Computed values

* Au2Hf (P6/mmm, hexagonal): HISS (remark: without LO-TO splitting) highest optical phonon frequency at Γ 169 cm⁻¹
* GeN2Ti3 (P6_3/mmc, hexagonal): PET-MAD-S 1.6 (machine-learned potential) bulk modulus B0 186 GPa